Task: estimate the hybrid DFT (HSE06) result for a •N≡Ga2Al dangling bond with an added H, near the interface of Si3N4 on polar-face Al0.25Ga0.75N (1.0 Å into the Al0.25Ga0.75N from interface 2, the N face, (000-1), of Al0.25Ga0.75N against Si3N4) (remark: one site in one model; the defect moves or rebonds away from this site; a lower structure may be missing; a form with H as a separate proton is probably lower; not checked against measurements).
Answer: binding energy (positive if bound) relative to a free H atom (Fermi level at the VBM of Al0.25Ga0.75N) 2.12 eV

Task: estimate the DFT (r2SCAN) result for the vacancy-Si pair (Vac_O–Si_In) in bixbyite In2O3 (charge +3, C1 symmetry, local vibrational mode: the 4th highest of 4, mainly a stretch of O-Si).
Answer: share of the mode's kinetic energy (on an O 1.69 Å from the defect's Si, the higher in share of 2 such) 0.44, share of the mode's kinetic energy (on the defect's Si) 0.27, share of the mode's kinetic energy (on an O 1.66 Å from the defect's Si, the higher in share of 2 such) 0.10, share of the mode's kinetic energy (on an O 1.66 Å from the defect's Si, the lower in share of 2 such) 0.07, share of the mode's kinetic energy (on an O 1.69 Å from the defect's Si, the lower in share of 2 such) 0.04 and angle of the motion from a ⟨110⟩ direction (for the defect's Si) 6 degrees

Q: What does ωB97M-V/SMD//B3LYP-D4 give for neutral Si–O bond hydrolysis in SiF3–OSi(OH)3 (SiO2 cluster model) in water (2 further explicit waters, in pure water, associative path) (remark: this method missed its lab check)?
A: The electronic energy of the reactant complex relative to the separated reactants is -47.9 kJ/mol, the electronic energy of the first transition state relative to the separated reactants (Si-O forms) is -47.6 kJ/mol, the electronic energy of the first intermediate relative to the separated reactants (adduct) is -62.4 kJ/mol, the electronic energy of the second transition state relative to the separated reactants (H transfer) is -42.4 kJ/mol, the electronic energy of the second intermediate relative to the separated reactants (adduct) is -54.3 kJ/mol and the electronic energy of the third transition state relative to the separated reactants (H transfer) is -33.3 kJ/mol.

Q: What does r2SCAN on r2SCAN+rVV10 geometries give for a surface Zr atom (bonded to 6 O and H; 0.9 Å below the adsorbate-free surface's top heavy atom) beside intact adsorbed SiH2Cl2 on bare m-ZrO2(-111) surface (coverage 0.75 per nm²) (remark: at best metastable, as a reacted form is lower)?
A: The Bader charge of Zr (ground state) is 2.62 e and the Bader charge of Zr (with the core hole, counting its charge) is 2.62 e.

Task: estimate the ωB97M-V/C-PCM//B3LYP-D4 result for the aqueous cleavage of the Ge-Si bond of Ge(SiH3)(OH)F-SiH3 (a cluster model of SiGe) by F⁻ (3 further explicit waters, etchant at 1 mol/L, an alternative to the lowest path found, associative path) (remark: this method missed its lab check; rough, as a constrained structure stands in for a saddle; ωB97M-V's barriers for Ge and SiGe are far above those from measured etch rates).
Answer: Gibbs energy barrier at 25 °C (largest rise from the reactants or any minimum reached first) 120.6 kJ/mol

Q: What does DLPNO-CCSD(T)/CBS//B3LYP-D4 plus ωB97M-V/SMD solvation give for the aqueous cleavage of the Si-Si bond of SiHF2-SiH3 (a cluster model of silicon) by F⁻ with NH4⁺ (3 further explicit waters, etchant at 1 mol/L, its parts already together, associative path) (remark: this method missed its lab check)?
A: The Gibbs energy barrier at 25 °C (largest rise from the reactants or any minimum reached first, even off the path) is 76.9 kJ/mol and the log10 of the Eyring rate per bond in s⁻¹ (25 °C, 1 mol/L of preassociated etchant) is -0.7.

Task: estimate the ωB97X-D3(BJ) result for the pre-reactive complex of the abstraction Al(CH3)2Cl + O → Al(CH2)(CH3)Cl + OH in the gas phase (triplet).
Answer: C-H distance (bond that the reaction breaks) 1.09 Å, C-H Mayer bond order (bond that the reaction breaks) 0.94, O-H distance (bond that the reaction forms) 3.03 Å and O-H Mayer bond order (bond that the reaction forms) 0.00

Task: estimate the DFT (r2SCAN) result for Ga interstitial in a-TiO2 (charge +3, Fermi level at mid-gap, mean over cells' lowest sites) (remark: not checked against measurements; a learned potential made the glass).
Answer: solution energy (against bulk Ga) -3.74 eV and solution energy (against a free Ga atom) -6.58 eV